Simulation summary

compound & symmetry & system & theory & remark & result \\
\hline
gaseous NCl3 & - & name: nitrogen trichloride & binary-encounter-Bethe (BEB) theory on Hartree-Fock orbitals with an ωB97M-V threshold & not checked against measurements & electron-impact total ionization cross section (TICS) at 12 eV 0.180 Å²; electron-impact total ionization cross section (TICS) at 15 eV 1.15 Å²; electron-impact total ionization cross section (TICS) at 20 eV 3.49 Å²; electron-impact total ionization cross section (TICS) at 30 eV 6.96 Å²; electron-impact total ionization cross section (TICS) at 50 eV 9.94 Å²; electron-impact total ionization cross section (TICS) at 70 eV 10.6 Å² \\
Ir(cyclo[C(CHCH3)CHCHCHCH])(cod) adsorbed on Si-terminated IrSi(011) (axes b < a < c) & - & cod: 1,5-cyclooctadiene & rev-vdW-DF2 & this method missed its lab check; some starts fell apart, so it may be short-lived & E_form (ref. Ir(s), CH4(g), H2(g)) 13.25 eV \\
amorphous In-Ga-Zn oxide (In:Ga:Zn = 3:1:1) & - & O atom (neighbours Ga at 1.87 Å (which has 4 O), In at 2.20 Å (5 O), In at 2.26 Å (3 O), In at 2.43 Å (6 O); 3.08 Å from the defect) at an O vacancy (charge 0; the missing O was bonded to 2 In and 1 Zn; nearest metals In at 1.3 Å, In at 2.2 Å, Zn at 2.8 Å, Ga at 3.2 Å and In at 3.5 Å) & LAK ΔSCF on r²SCAN geometries & not checked against measurements; a learned potential made the glass; includes a lasting rearrangement of the glass & O 1s BE shift vs. mean O BE of the defect-free film 0.56 eV \\
Rh self-diffusion along the Σ3 (111)[1-10] symmetric tilt grain boundary in fcc Rh & - & - & RPBE & the same calculation in r2SCAN missed its lab check & Evf of Rh 1.53 eV; Rh self-interstitial atom formation energy 5.90 eV \\
ScF3 (100) facet at its site of sixfold coordination & - & top Sc atom (originally bonded to 6 F), 1.62 nm² cell & r²SCAN+rVV10 & - & Bader partial charge on the scandium atom 2.25 e; bond length from the Sc atom to its nearest bonded surface atom 2.07 Å \\
GaLaPt & Pnma, No. 62 & r2SCAN structure, axes b < a < c & r²SCAN + Boltzmann transport with a constant mean free path & not checked against measurements & transverse orbital magnetoresistance ratio averaged over three axes for field times mean free path of 100 T nm 3.2 %; transverse orbital magnetoresistance ratio averaged over three axes for field times mean free path of 1000 T nm 73 %; orbital Δρ/ρ (B ∥ I, three-axis average, Bℓ = 100 T nm) 1.9 %; orbital Δρ/ρ (B ∥ I, three-axis average, Bℓ = 1000 T nm) 31 % \\
gas-phase reaction PH2(tBu) + HF → PH2F + isobutane & - & - & transition-state theory on ωB97M(2)//PBE0-D3(BJ) & not checked against measurements; the barrier from the reactants' complex may be much higher & log10 of the pseudo-first-order rate coefficient (s⁻¹) at 200 °C under 100 Pa of the co-reactant -26.4; log10 of the pseudo-first-order rate coefficient (s⁻¹) at 300 °C under 100 Pa of the co-reactant -21.2; log10 of the pseudo-first-order rate coefficient (s⁻¹) at 400 °C under 100 Pa of the co-reactant -17.6 \\
the reaction Ru(CH3)Cp(CO)2(g) + 2 H2(g) → Ru(s) + 3 C2H4(g) + 2 CO(g) & - & - & RPBE//rev-vdW-DF2 & this method missed its lab check, putting depositions too far uphill & electronic reaction energy ΔEr 1.48 eV; reaction free energy at 200 °C with each gas at 1 bar -0.13 eV; reaction free energy at 300 °C with each gas at 1 bar -0.49 eV; reaction free energy at 400 °C with each gas at 1 bar -0.83 eV \\